[TASK] magnesium silver tin selenide (MgAg2SnSe4) in I-4: calculated smallest direct gap = 1.335 eV